Computed values

* YCu₄Zn₂(100) [I4/mmm], t_film = 15.9 Å: vdW-DF-cx WF 3.98 eV